compound; symmetry; case; method; remark; result
triclinic ordered GeSe₀.₂₅S₀.₇₅; P-1; S-site Sb (SbS), an ordered alloy, on the 2i site with 3 Ge neighbours at a mean 2.44 Å; DD-RSH-CAM; "a charge may not be stable; a further charge may be stable; this method missed its lab check"; highest stable charge q 1 e
cubic ordered ZnSe₀.₂₅S₀.₇₅; P-43m; Se-site P (PSe), an ordered alloy; DD-RSH-CAM; "a charge may not be stable; a further charge may be stable; this method missed its lab check"; highest stable charge q 3 e
zinc-blende GaSb; F-43m; Be on Ga's site; HSE06; not checked against measurements; "highest stable charge q 0.00 e; lowest stable charge state q -1 e"
α-gallium oxide; -; O-site As (AsO); r2SCAN with HSE06 band edges; "a charge may not be stable; the carriers may be the host's own; a further charge may be stable; this method missed its lab check"; highest stable charge q 7 e